Computed values

[RPBE on rescaled r2SCAN geometries] aluminum (Fm3̄m), free-standing [111] NW (diameter 2.1 nm), 151 atoms per repeat (remark: this method missed its lab check on elements' work functions): work function = 4.03 eV
[r²SCAN] TiSi2 (Fddd), free-standing 0.47 nm diameter [100] nanowire, with a the shortest axis and c the longest, 6 atoms per repeat, as Ti2Si4 (remark: this method missed its lab check on elements' work functions; partly reconstructed from the ideal cut; magnetic here, unlike the bulk, perhaps spuriously; counted from a Fermi level inside its gap): work function = 4.05 eV